Simulation summary

When In2Ga2Te3Se (#42) is calculated with DFT (PBEsol) (remark: doubtful: the cell and its end members may not have kept one structure), the excess enthalpy over a mechanical mixture of I4/mcm InGaSe2 and I4/mcm InGaTe2 is 7.700 meV atom⁻¹.